Computed values

Compound	Case	Theory	Remark	Built-in bias from the top-minus-bottom electron barrier difference at zero electric displacement [V]
a shorted capacitor of polar (Pca21) Hf0.5Zr0.5O2 (001) between W(110) electrodes	8 cation planes thick, ordered alloy, bcc W strained to fit the film, abrupt single-domain model, polarization counted from cubic fluorite, with Al in place of all the outermost cations and 1/2 O removed for each outermost cation at its top interface	LDA on r²SCAN+rVV10 geometries	not checked against measurements; such voltages were far off in lab checks, mostly with the wrong sign	0.24